* an N vacancy with added H near the interface of Al2O3 on GaN(0001), 1.5 Å into the GaN from interface 1, the Ga face, (0001), of GaN against Al2O3: HSE06 (remark: one site in one model; its depth differs with its charge; this method missed its lab check) isotropic 69Ga hyperfine parameter at the most spin-polarized atom in charge state -1 1932.7 MHz